rhombohedral CsRbSBr3I3 in R3m, No. 160 was studied in PW91 (remark: doubtful: it includes the strain energy of another functional's geometry), where its energy of mixing from Cs2SBr3I3 and Rb2SBr3I3 in the R3m structure equals 0.609 meV/atom.